crystal; system; theory; remark; quadrupole coupling C_Q of ¹⁷O [MHz]
amorphous InGaZnO4; "O atom (bonded to 1 In and 2 Ga; 2.77 Å from the defect) at an O vacancy (charge 0; the missing O was bonded to 3 In and 1 Ga; nearest metals In at 1.7 Å, In at 2.2 Å, Ga at 2.2 Å, In at 2.3 Å and Ga at 3.5 Å)"; HSE06 on r²SCAN geometries; "such values missed their lab check; a learned potential made the glass; it may ionize in a larger cell; the sign means little, as η is near 1"; -4.49